DFT results

Cd6Se5Te (R3) / r2SCAN+D3(BJ) (remark: doubtful: it includes the strain energy of another functional's geometry) / enthalpy of formation -0.68 eV atom⁻¹
NbMnB (Fmmm, No. 69) / r²SCAN (remark: doubtful: it includes the strain energy of another functional's geometry) / enthalpy of formation -0.16 eV atom⁻¹
PtAu (P-6m2, No. 187) / PBE / enthalpy of formation 0.07 eV atom⁻¹
TaMoN2 (P-6m2) / LDA (remark: doubtful: it includes the strain energy of another functional's geometry) / enthalpy of formation -1.08 eV atom⁻¹
GaScO3 (Cm, No. 8) / r²SCAN (remark: doubtful: it includes the strain energy of another functional's geometry) / enthalpy of formation -2.88 eV atom⁻¹
GeZnO2 (P4/nmm, No. 129) / MACE-MPA-0 (machine-learned potential) / enthalpy of formation -1.21 eV atom⁻¹
InGa3As3Sb (Pmm2) / PW91 (remark: doubtful: it includes the strain energy of another functional's geometry) / enthalpy of formation -0.26 eV atom⁻¹
CdZnTiSe4 (I-4, No. 82) / PBEsol / enthalpy of formation -0.67 eV atom⁻¹